* Ruddlesden–Popper (RP) compound Ba2TiO4, (001) thin film, -2% in-plane biaxial strain, I4/mmm, ideal Ruddlesden-Popper setting with a ≤ b: r2SCAN+rVV10 (remark: this method missed its lab check; r2SCAN+rVV10 missed a lab check of how strain shifts anatase's soft mode) soft-mode frequency along a 140 cm-1, soft-mode frequency along b 140 cm-1, soft-mode frequency along c 187 cm-1, soft-mode share of the ionic permittivity along a 0.95, soft-mode share of the ionic permittivity along b 0.95, soft-mode share of the ionic permittivity along c 0.52
* SrTiO3 (perovskite, 4 f.u. cell, 1 La in place of Sr, 1 Al in place of Ti), lowest arrangement found, (111) film clamped to the lattice of SrRuO3, space group P1, pseudocubic axes a ≤ b ≤ c: DFT (LDA) (remark: the same calculation in r2SCAN+rVV10 missed its lab check; functionals disagree on how polar it is; for one orientation of the dopants; the cell is polar, so this may be a frozen ferroelectric's response; r2SCAN+rVV10 missed a lab check of how strain shifts anatase's soft mode; omits the quantum motion that keeps real SrTiO3 non-polar) soft-mode frequency along a 92 cm-1, soft-mode frequency along b 93 cm-1, soft-mode frequency along c 160 cm-1, soft-mode share of the ionic permittivity along a 0.21, soft-mode share of the ionic permittivity along b 0.70, soft-mode share of the ionic permittivity along c 0.24
* TiO2:Al,Sb (rutile, 4 Al_Ti + 4 Sb_Ti in 8 f.u.), lowest-energy configuration found, zero stress, space group P-421m, axes of the ideal rutile cell with a ≤ b: DFT (LDA) (remark: the same calculation in r2SCAN+rVV10 missed its lab check; undoped rutile TiO2 comes out much too soft) soft-mode frequency along a 203 cm-1, soft-mode frequency along b 203 cm-1, soft-mode frequency along c 523 cm-1, soft-mode share of the ionic permittivity along a 0.11, soft-mode share of the ionic permittivity along b 0.11, soft-mode share of the ionic permittivity along c 0.88
* (100)-oriented TiO2/GeO2 superlattice in the rutile structure, alternating 1 and 3 cation planes, zero stress, space group P2/m, ideal rutile axes: DFT (LDA) (remark: the same calculation in r2SCAN+rVV10 missed its lab check; undoped rutile TiO2 comes out much too soft) soft-mode frequency along a 283 cm-1, soft-mode frequency along b 260 cm-1, soft-mode frequency along c 112 cm-1, soft-mode share of the ionic permittivity along a 0.50, soft-mode share of the ionic permittivity along b 0.27, soft-mode share of the ionic permittivity along c 0.63